DFT (r2SCAN) gives C on O's site next to Cl on O's site in monoclinic ZrO2 [P21/c] (charge -1, on the O site with 4 Zr at 2.15 to 2.27 Å and the O site with 3 Zr at 2.05 to 2.16 Å, atom: C with 4 Zr at 2.14 to 2.19 Å and 2 O at 2.72 to 2.76 Å, part of the defect) a C Bader charge q (ground state) of -1.79 e.